Crystal; Symmetry; Functional; Result
Ta4Mo; I4/m; r2SCAN meta-GGA; incompressibility 213 GPa
MgZnGa2; Pnma; r2SCAN meta-GGA; "number of 3d electrons per zinc atom in filled states 10; occupied Zn 3d band centre relative to EF -7.99 eV; number of 4s electrons per gallium atom in filled states 1.3; occupied Ga 4s band centre relative to EF -6.66 eV; number of 4p electrons per gallium atom in filled states 2.8; occupied Ga 4p band centre relative to EF -3.79 eV"